We ran DFT (r2SCAN) on Sn7C3 [Cm] and found that its volume per atom is 24.3 A^3/atom.